Calculated properties

| Compound | Case | Theory | Remark | Result |
|---|---|---|---|---|
| gas-phase ligand-exchange intermediate (reactants TaF5 + Al(CH3)3, products Ta(CH3)F4 + Al(CH3)2F) | spin multiplicity 1, containing both the breaking and the forming bonds | PBE0-D3(BJ)//ωB97X-D3(BJ) | not checked against measurements | enthalpy at 298 K relative to the separated reactants -106.5 kJ/mol |
| CsCl-type ZnAu | - | r2SCAN + spin-orbit coupling | not checked against measurements; the lattice has imaginary phonons at 295 K in one or more functionals | Fermi surface area summed over both spins 36.5 Å⁻²; mean Fermi velocity 15.3 ×10⁵ m/s; density of states at the Fermi level 0.232 states/(eV atom) |
| the gas-phase dissociative electron attachment e⁻ + C2F3I → CFI⁻ + CF2 | parent molecule: trifluoroiodoethylene | B2GP-PLYP-D3(BJ)//ωB97X-D3(BJ) | not checked against measurements | thermochemical threshold energy at 0 K 2.21 eV |
| an isolated pair of neutral Sc and Rb atoms | lowest electronic state found, spin-unrestricted | scalar-relativistic CCSD(T) | unlike r2SCAN's | net number of unpaired spins (0.9 Å apart) 2; net number of unpaired spins (1.1 Å apart) 4; net number of unpaired spins (1.2 Å apart) 2 |